DFT results

At the r2SCAN meta-GGA level, Zr5TiTe2 (C2, monoclinic) shows an energy of formation of -0.52 eV per atom. At the optB86b-vdW level, SnNbS2 (P63/mmc, hexagonal) shows an energy of formation of -0.97 eV per atom. At the r2SCAN meta-GGA level, NaAgCl2 (P4/mmm, tetragonal) shows an energy of formation of -1.37 eV per atom. At the r2SCAN+D4 level, AlAsO3 (P-31m) shows an energy of formation of -2.31 eV per atom. According to rev-vdW-DF2, CdAl2Te4 (P-3m1, trigonal) has an energy of formation of -0.35 eV per atom. At the rev-vdW-DF2 level, Lu4O5S (P-3m1, trigonal) shows an energy of formation of -3.46 eV per atom. At the DFT (PBEsol) level, Cs2PoSeS (Imm2, orthorhombic) shows an energy of formation of -0.87 eV per atom. At the HSE06 hybrid DFT level, fergusonite LuNbO4 shows an energy of formation of -3.25 eV per atom. At the r2SCAN+U level, CuNi3O4 (I4/mmm, tetragonal) shows an energy of formation of -1.07 eV per atom. At the r2SCAN meta-GGA level, TcIr7 (Fm-3m) shows an energy of formation of -0.07 eV per atom. At the r2SCAN+rVV10 level, BiInSe3 (R3m, rhombohedral) shows an energy of formation of -0.55 eV per atom. According to r2SCAN+rVV10, Na3Mg2CdBi3 (Cc, monoclinic) has an energy of formation of -0.42 eV per atom. At the HSE06 hybrid DFT level, Cu2CdGeO4 (C222, orthorhombic) shows an energy of formation of -1.08 eV per atom. According to r2SCAN meta-GGA, PbZr(AsO4)2 (C2/m, monoclinic) has an energy of formation of -1.98 eV per atom. According to r2SCAN meta-GGA, Ba2Ti2SiO8 (Cm, monoclinic) has an energy of formation of -3.29 eV per atom. According to DFT (PBEsol), TcRuAl2 (P4/mmm, tetragonal) has an energy of formation of -0.56 eV per atom. At the r2SCAN meta-GGA level, MgRh3 (Imm2) shows an energy of formation of -0.27 eV per atom. At the r2SCAN+rVV10 level, CsBiBr4 (P4/nbm, tetragonal) shows an energy of formation of -1.14 eV per atom. At the r2SCAN+rVV10 level, Cs2TlSbI6 (C2/m, monoclinic) shows an energy of formation of -1.02 eV per atom. According to r2SCAN meta-GGA, Rb2Hg3Cl4 (I4/mmm, tetragonal) has an energy of formation of -1.18 eV per atom. At the r2SCAN meta-GGA level, LiBO2 (Cmc21) shows an energy of formation of -2.53 eV per atom. Experimentally, LiBO2 (monoclinic, P21/c) has a formation enthalpy of -1019.2 kJ/mol (298 K). According to r2SCAN+rVV10, LiAgTe (P63mc, hexagonal) has an energy of formation of -0.58 eV per atom. At the r2SCAN+rVV10 level, CuZrTaS5 (P21/m, monoclinic) shows an energy of formation of -1.21 eV per atom. According to r2SCAN+rVV10, Na2MoO4 (Fd-3m, cubic) has an energy of formation of -2.26 eV per atom. When Na2MoO4 (Fd-3m) is measured, the formation enthalpy is -1466 kJ/mol (298 K).